DFT results

When a Cl atom (bonded to 2 F, and to O of the surface) of intact adsorbed ClF3 on hydroxylated m-ZrO2(-111) at a bridging OH coverage of 4.5 nm⁻² (coverage 0.75 per nm²) is calculated with r2SCAN ΔSCF on r2SCAN+rVV10 geometries (remark: not checked against measurements; at best metastable, as a reacted form is lower), the initial-state part of the Cl 2p3/2 shift (relative to Cl bonded to 3 F in gaseous ClF3) is -1.66 eV.

When a Cl atom (bonded to Si; one of 4 alike) of intact adsorbed Si2Cl6 on bare Al(111) (coverage 0.91 per nm²) is calculated with r2SCAN ΔSCF on r2SCAN+rVV10 geometries (remark: not checked against measurements; partly dissociated, with a bond stretched by over 18%; at best metastable, as a reacted form is lower), the initial-state part of the Cl 2p3/2 shift (relative to Cl bonded to Si in gaseous Si2Cl6, after adding the adsorbate-free surface's work function) is -0.83 eV.

We ran r2SCAN ΔSCF on r2SCAN+rVV10 geometries on a Cl atom (bonded to Cl, and to Al of the surface) of intact adsorbed Cl2 on clean (10-10) surface of AlN (coverage 1.08 per nm²) (remark: not checked against measurements; at best metastable, as a reacted form is lower) and found that its initial-state part of the Cl 2p3/2 shift (relative to Cl bonded to Cl in gaseous Cl2) is -0.26 eV.